First-principles data

1. surface reaction C₂H₅* + O* ⟶ C₂H₄* + OH* on the Rh(100) slab: RPBE//rev-vdW-DF2 (remark: a lower path, on which other bonds change too, may exist) energy barrier measured from the isolated adsorbed reactants 0.78 eV
2. sinoite (disilicon dinitride oxide), defect pair of a F-on-O substitution and a N antisite on the O site (F(O)–N(O)), charge +1, spin 1/2, about Cs symmetry, nucleus: N with 3 Si at 1.72 to 1.73 Å, 2.76 Å from the atom with the most spin, mean of 2 alike: DFT-HSE06 integrated p spin density inside the atomic PAW sphere 0.023 electrons
3. silylation Ru(CH₂CHCH₂)₂(cod) + SiH₄ = Ru(CH₂CHCH₂)(SiH₃)(cod) + CH₃CHCH₂, gas phase, cod: 1,5-cyclooctadiene: ωB97M-V//ωB97X-D3(BJ) Eckart κ(T) for the highest transition state at T = 100 °C 1.2, Eckart κ(T) for the highest transition state at T = 200 °C 1.1, Eckart κ(T) for the highest transition state at T = 300 °C 1.1, Eckart κ(T) for the highest transition state at T = 400 °C 1.1
4. Ag at the Σ3 (111)[11̄0] symmetric tilt grain boundary in bcc W, W-site substitution, solute areal density 2.87 nm⁻²: DFT-r2SCAN nearest-neighbor Ag-W distance (shortest) 2.89 Å, Bader charge q_B of the Ag impurity -0.44 e, additional expansion perpendicular to the boundary plane vs. the clean boundary -0.03 Å
5. reaction CH3OH* → CH3* + OH* on Ru(0001) precovered with 1.9 (MeCp) per nm², lateral cell area: 1.59 nm²: optB88-vdW//rev-vdW-DF2 (remark: the same calculation in rev-vdW-DF2 missed its lab check on clean surfaces' barriers; the clean surface's cell may differ in width) change in transition-state energy from the clean surface, with both energies relative to the gas -0.11 eV
6. ZrSiO4 in I41/amd, La on Zr's site next to interstitial H, charge -1, spin 1/2, about C1 symmetry, nucleus: Si with 4 O at 1.59 to 1.68 Å, 3.94 Å from the atom with the most spin: DFT-HSE06 (remark: this charge is never the stable one; the isotropic part lacks core polarization) isotropic HFCC of ²⁹Si -6.04 MHz, ²⁹Si anisotropic hyperfine parameter b (with A∥ = a + 2b) -0.48 MHz
7. single interstitial Li atom in a-Mo₂C, seeded in the largest open-volume sites and relaxed, site-averaged: PBEsol on r2SCAN geometries (remark: not checked against measurements; a learned potential made the glass) solution energy relative to bulk Li 0.52 eV
8. Ti(OiPr)4 adsorbed on hydroxylated rutile SnO2(110), with 4.7 terminal OH and 4.7 bridging OH per nm², molecularly adsorbed at 0.58 per nm²: r2SCAN+rVV10 (remark: not checked against measurements; depends on the slab's thickness; at best metastable, as a reacted form is lower in r2SCAN+rVV10) adsorbate binding energy E_b (more negative = stronger binding) -1.57 eV
9. amorphous Ga-Zn oxide (Ga:Zn = 1:5), O atom (neighbours Zn at 1.89 Å (which has 4 O), Zn at 1.91 Å (4 O), Zn at 1.92 Å (4 O)), defect-free, quenched sample 6, 1 eV broadening, energy scale calibrated to ZnO's measured peak: LAK with a full core hole on r2SCAN geometries (remark: such values missed their lab check; a learned potential made the glass) photon energy at which the O K-edge absorption cross section first reaches 0.25 Mb 531.52 eV, O K-edge absorption centroid position in the 528–548 eV window 538.43 eV, X-ray absorption peak energy E_p (O K edge, 1st of 2 peaks) 533.7 eV, energy of the 2nd of 2 maxima in the oxygen K-edge X-ray absorption spectrum 544.9 eV
10. clean alpha-Al₂O₃ (11̄02), ordered monolayer of the carboxylic acid C19H38O2 (R-COOH → RCOO* + H*, R = octadecyl, H* on a surface anion), 2-molecule cell, 2.74 molecules/nm²: BEEF-vdW on rev-vdW-DF2 geometries (remark: this kind of calculation missed its lab check; such changes were mostly too negative) vacuum level shift ΔE_vac on coating, excluding band bending -1.01 eV
11. IGZO in P2/m, defect pair of a N-on-O substitution and a N-on-O substitution (N(O)–N(O)), Ga and Zn ordered in rows, charge +1, spin 1/2, on the O site with 2 Ga and 2 Zn at a mean 1.99 Å and the O site with 2 Ga and 2 Zn at a mean 1.99 Å, about C2h symmetry, nucleus: Ga with 5 O at 1.88 to 2.16 Å, 3.55 Å from the atom with the most spin, mean of 4 alike: r2SCAN on HSE06 geometries (remark: the sign means little, as η is near 1) C_Q(⁶⁹Ga) -8.13 MHz
12. Zn+Zr co-substituted Al₀.₇₅Sc₀.₂₅N in the zinc blende structure (cation site fractions: Zn 4.17%, Zr 4.17%), fully relaxed, single Al₃₂Sc₁₂Zr₂Zn₂N₄₈ SQS: r2SCAN+rVV10 (remark: not checked against measurements) relative energy (wurtzite phase = 0) 108.2 meV per formula unit
13. one osmium atom adsorbed on the bare (0001) face of β-phase Si₃N₄: DFT-PBEsol (remark: the same calculation in r2SCAN+rVV10 missed its lab check on metal adatoms; the surface is metastable, as it has a lower form) energy change on adsorbing an isolated atom on the surface (negative if bound) -6.798 eV
14. In2O3 (Ia-3) with Mo on 1.56% of the In sites (4.8×10²⁰ cm⁻³), periodic array of neutral dopants, site beside 6 O, at the undoped r2SCAN lattice, site symmetry -3, no spin-orbit coupling: TASK on r2SCAN geometries (remark: not checked against measurements; another form is close in energy, and other methods may prefer it; dopant states pin the Fermi level, so the carrier count is an estimate) valence-band shift ΔE_v relative to the undoped crystal, aligned at the host cores -0.010 eV, Bloch character retained by the valence band edge 96 %, VBM weight on Mo 0.2 %, energy of the minority-spin valence band edge relative to the majority-spin edge 0.005 eV, shift of the conduction band minimum on doping, referenced to the host atomic cores 0.064 eV, spectral weight retained by the conduction band edge 68 %
15. clean GaN(101̄0) surface with one substitutional aluminum atom at the nearest like top-layer site not directly bonded to the reacting site, reaction Ga(CH3)3(g) → Ga(CH3)2* + CH3* (dissociative adsorption; Ga(CH3)2 goes to the N atom and CH3 to the Ga atom) at two bonded surface atoms (bare Ga and bare N), lateral cell area of 1.32 nm²: r2SCAN+rVV10 d(Ga-N) of the new bond, product 1.91 Å, d(C-Ga) of the new bond, product 1.97 Å
16. gaseous Sn(NH2)2, name: diamidotin: binary-encounter-Bethe (BEB) theory on Hartree-Fock orbitals with an ωB97M-V threshold (remark: not checked against measurements) total EI cross section (10 eV) 0.366 Å², total EI cross section (12 eV) 1.25 Å²
17. amorphous Al₂O₃ with an amorphous ZrO₂ overlayer, Zr atom (bonded to 5 O at 2.02 to 2.13 Å; 3.6 Å from the defect's centre; 0.8 Å into the amorphous ZrO2 from the interface) at an O vacancy (charge 0; 4.1 Å into the amorphous ZrO2 from the interface) in a stack: r2SCAN ΔSCF on HSE06 geometries (remark: atoms' shifts narrowly missed their lab check; one small model of the interface; includes a wider rearrangement of the stack) ΔBE(Zr 3d) vs. the interior mean of defect-free amorphous ZrO₂ -0.47 eV
18. orthorhombic antimony trisulfide, Si-on-S substitution (Si(S)), 4c site, 3-fold coordinated by antimony, average site–Sb distance 2.75 Å: r2SCAN+rVV10 Q_Bader(Si), q = +4 2.04 e, Q_Bader(Si), q = 0 0.43 e, Q_Bader(Si), q = -2 -0.23 e
19. ordered AlSb₀.₅As₀.₅ in P4̄m2, B-on-Sb substitution (B(Sb)), ordered phase of the alloy: DD-RSH-CAM (remark: not converged with the cell's size; spin-orbit coupling matters here, and is left out; may be too deep) acceptor ionization energy (0/−1) 0.09 eV, (0/−1) level's depth below the conduction band minimum 1.34 eV, (−1/−2) level relative to the valence band maximum 0.59 eV, (−1/−2) level's depth below the conduction band minimum 0.84 eV
20. a-Ga-Zn-O (cation ratio Ga:Zn = 1:1), Zn atom (bonded to 4 O at 1.90 to 2.14 Å), quenched sample no. 7, free of defects: LAK on r2SCAN geometries (remark: such values missed their lab check; a learned potential made the glass) nuclear quadrupole coupling constant C_Q of ⁶⁷Zn -31.4 MHz
21. protonolysis reaction W(OH)Cl₄(g) + H₂O(g) → W(OH)₂Cl₃(g) + HCl(g): transition-state theory with Eckart tunneling on ωB97M-V//ωB97X-D3(BJ) (remark: this method missed its lab check on rates; strong spin-orbit coupling is left out) log10(k_∞/cm³ molecule⁻¹ s⁻¹) at 100 °C -14.1, log10(k_∞/cm³ molecule⁻¹ s⁻¹) at 200 °C -14.0, log10(k_∞/cm³ molecule⁻¹ s⁻¹) at 300 °C -13.9, log10(k_∞/cm³ molecule⁻¹ s⁻¹) at 400 °C -13.8
22. V2N in P-31m, dissolved Be, rich limits set by the pure elements or spontaneous vacancies, ignoring other compounds: DFT-r2SCAN (remark: not checked against measurements) equilibrium activation energy for diffusion by the interstitial mechanism, relative to its most stable site (V-rich limit) 3.05 eV, equilibrium activation energy for diffusion by the interstitial mechanism, relative to its most stable site (N-rich limit) 4.22 eV
23. BPSG with an atomic ratio B:P:Si = 3:2:14 (modeled as Si₂₈B₆P₄O₇₅), reaction B-O + H2S → B-SH + H-O of one molecule with one B-O bond, one typical scissile bond of 1.38 Å, first coordination shell of the attacked B: 3 O, of the leaving O: 1 B and 1 P subtending 142°: transition-state theory on r2SCAN+rVV10 (remark: not checked against measurements; the glass is a bond-switching model; no tunnelling or back reaction) decadic logarithm of the kinetic prefactor in s⁻¹ with the zero-point vibrational term at 900 °C 12.1
24. (1̄11) facet of monoclinic ZrO₂ hydroxylated to 4.5 bridging OH sites per nm², band of the Zr-O stretch of OH bonded to Hf and Zr (one mode per cell) at the reacting site after the step O-HfCl3* + H2O → O-HfCl2(OH)* + HCl (earlier: HfCl4 binds at O-H and loses Cl as HCl), A_cell = 1.3 nm²: rev-vdW-DF2 (remark: such values missed their lab check in r2SCAN+rVV10; the product may have lower forms; less sure, as it couples to atoms that were held) ω_harm 392 cm-1
25. copper in Fm3̄m, atomic phosphorus adsorbed on the (111) surface, surface: vicinal (332) (unreconstructed), step: B (close-packed, triangular microfacet), terrace width: 11.7 Å, coverage: 1 P/7.6 Å of step, adsorption site: mid-terrace, coordination: 4 Cu_terrace: DFT-PBEsol vertical distance above the unrelaxed terrace plane 1.53 Å, shortest P-Cu interatomic distance 2.16 Å
26. Al(CH₃)₃* → Al(CH₃)₂* + CH₃* step on a mixed Al/Ni-terminated NiAl(110) slab carrying 1.2 co-adsorbed iPr-amd per nm², 1.64 nm² cell, iPr-amd: N,N'-diisopropylacetamidinate: harmonic transition-state theory on rev-vdW-DF2 (remark: this method missed its lab check on clean surfaces' barriers; the saddle has no imaginary mode on a rigid slab) log₁₀(k_−1/s⁻¹), reverse step, per site with θ = 1 for each reacting adsorbate, T = 300 °C 8.3
27. SiO₂ on strained Si₀.₇₅Ge₀.₂₅(001), lattice-matched in-plane to Si, Si dangling bond (backed by two Si and one Ge, a model of the Pb1 centre) with added O near the interface, 1.0 Å deep in Si₀.₇₅Ge₀.₂₅, measured from interface 1: DFT-r2SCAN (remark: one site in one model; shallow levels aren't counted; a lower structure may be missing; the passivant also bonds to other atoms; its rebonding leaves an atom further out short of a bond; its depth differs with its charge) energetically favoured charge state with E_F at the top of the Si₀.₇₅Ge₀.₂₅ valence band 0.00 e, charge state with the lowest formation energy for E_F at the CBM of Si₀.₇₅Ge₀.₂₅ -1 e
28. amorphous Ga-Zn oxide (Ga:Zn = 5:1), O atom (bonded to 1 Ga and 2 Zn; 3.78 Å from the defect) at an O vacancy with one H 2.8 Å away (charge -1; as H on metal; the missing O was bonded to 3 Ga; the metals nearest to the vacant site are Ga at 1.5 Å, Ga at 1.6 Å, Ga at 2.3 Å, Ga at 2.9 Å and Ga at 3.1 Å): DFT-r2SCAN (remark: not checked against measurements; a learned potential made the glass; metals trap two of the electrons; without the cell's charged background, about 0.2 eV higher per unit of positive charge; with the core hole its sign may differ) O 1s XPS binding energy shift (initial-state approximation) referenced to the mean of all O sites in the defect-free film -0.46 eV, change in the atom's initial-state O 1s binding energy on introducing the defect -0.03 eV
29. one Pb atom on free-standing monolayer 1H-MoSe2 with a vacancy of one Mo and three of its Se neighbours (cut from the upper face), at the transition state for passing through: r2SCAN+rVV10 E_def of the sheet 2.23 eV
30. Si(100)-(2×1), with one OH and one H on each dimer, and every OH on the same side of the row, reaction O-H* + O-AlMe(OiPr)* → (O)2Al(OiPr)* + CH4 (later ligand exchange; following O-H* + AlMe2(OiPr) → O-AlMe(OiPr)* + CH4; the grafted Al is bonded to one O and one OH of the surface), 1.18 nm² cell: HSE06-D3(BJ)//r2SCAN+rVV10 with a ωB97M-V cluster correction (remark: not checked against measurements) energy of reaction including desorption of the gaseous product -0.30 eV, reaction energy to the adsorbed products, before desorption -0.44 eV, ΔE_des (gaseous product) 0.14 eV
31. gaseous TeI3, name: tellurium triiodide: binary-encounter-Bethe (BEB) theory on G0W0 levels//ωB97X-D3(BJ) (remark: not checked against measurements) energy of the electron-impact ionisation cross-section maximum 51 eV
32. a-In-Zn-O (cation ratio In:Zn = 1:5), O atom (bonded to 4 Zn; 3.27 Å from the defect) at an O vacancy with one H 3.5 Å away (charge -1; as H on metal; the missing O was bonded to 1 In and 3 Zn; the metals nearest to the vacant site are In at 1.6 Å, Zn at 1.9 Å, Zn at 2.6 Å, Zn at 2.6 Å and Zn at 3.0 Å): HSE06 on r2SCAN geometries (remark: such values missed their lab check; a learned potential made the glass; metals trap two of the electrons, and in HSE06 such forms are almost never as stable as charge +1; includes a lasting rearrangement of the glass) ¹⁷O quadrupolar coupling constant C_Q 3.16 MHz